{"formula": "Zn2Be4SeS5", "sg": "Cm", "case": "carriers: electrons", "xc": "HSE", "least vertical distance from the electrons' band to the next, near its edge, in HSE06, up to 5 eV [eV]": 1.18}
{"formula": "hexagonal CsRh2Al9 intermetallic", "sg": "P6/mmm, hexagonal", "xc": "r²SCAN", "energy of formation [eV/atom]": -0.45}
{"formula": "orthorhombic Ba4Al6O12(O2)", "sg": "Cmc21, orthorhombic", "xc": "HSE", "computed band gap [eV]": 4.52}
{"formula": "cubic Mg4ON2", "sg": "Fd-3m, cubic", "case": "(111) slab", "xc": "r²SCAN+rVV10", "surface energy [J/m2]": 1.98}
{"formula": "orthorhombic mercury cadmium beryllium oxide HgCd2BeO4", "sg": "Pmn21, orthorhombic", "xc": "r²SCAN", "volume [Å³/atom]": 13.4}
{"formula": "monoclinic indium gallium iodide InGaI3", "sg": "P21/m, monoclinic", "xc": "r²SCAN+rVV10", "volume [Å³/atom]": 38.5}
{"formula": "tetragonal beryllium aluminum thorium nitride BeAl2ThN4", "sg": "I-42m, tetragonal", "xc": "r²SCAN", "density [g/cm³]": 6.16, "energy above competing phases [meV/atom]": 366, "cohesive energy [eV/atom]": 5.75}
{"formula": "orthorhombic cerium cobalt carbide CeCoC2", "sg": "Amm2, orthorhombic", "xc": "r²SCAN", "bulk modulus [GPa]": 153}
{"formula": "MgCdSe2", "sg": "P-4m2", "case": "(001) surface", "xc": "r²SCAN", "surface energy [J/m2]": 0.53}
{"formula": "tetragonal CsYRu4Ge2As2", "sg": "P4/mmm, tetragonal", "case": "face: (0 0 1)", "xc": "r²SCAN", "surface energy of the lowest termination of (001) [J/m²]": 0.12, "work function of the lowest termination of (001) [eV]": 2.09}
{"formula": "orthorhombic AgHIF", "sg": "Cmc21, orthorhombic", "case": "(010) slab", "xc": "r²SCAN+rVV10", "surface energy [J/m2]": 0.11}
{"formula": "monoclinic Mg16TcSb7N24", "sg": "Pm, monoclinic", "xc": "HSEsol", "net moment [μB/atom]": 0.00}